We ran GGA-PBEsol on Al3NiRh2(110) [#123] (4.2 Å film) and found that its E_vac − E_F is 4.84 eV.
When Cu8Fe(001) [#139] (5.3 Å film) is calculated with HSE (remark: not the ground state), the E_vac − E_F is 4.39 eV.
When a film with its surfaces parallel to the (11-20) planes of ZrKTe2 (about 8 Å thick (on the ordered crystal's own axes), with Na for the outermost K) is calculated with r²SCAN, the E_vac − E_F is 3.90 eV.
We ran TASK on the (100) surface of Rb2PdSe2 [Immm] (5.7 Å film) and found that its E_vac − E_F is 2.63 eV.
We ran r²SCAN on the (100) surface of LaTi2Ga4 [I4/mmm] (3.4 Å film) and found that its E_vac − E_F is 4.49 eV.
When a film with its surfaces parallel to the (101) planes of Sn2Rh (about 11 Å thick) is calculated with r²SCAN, the E_vac − E_F is 4.45 eV.
When Sc2Y3(11-20) [#166] (6.8 Å film) is calculated with WC, the E_vac − E_F is 2.29 eV.
We ran HSE on CuAu2Ta(110) [#123] (4.1 Å film) and found that its E_vac − E_F is 4.41 eV.
When PdMoTiZr(110) [#216] (9.1 Å film) is calculated with HSE, the E_vac − E_F is 4.26 eV.
When Ni7As2Te(100) [#139] (7.6 Å film) is calculated with GGA-PBEsol, the E_vac − E_F is 4.72 eV.
We ran r²SCAN on the (001) surface of PdAuBi4 [P21/c] (10.2 Å film) and found that its E_vac − E_F is 4.01 eV.
We ran BEEF-vdW on PtRh3(100) [#139] (5.7 Å film) and found that its E_vac − E_F is 5.32 eV.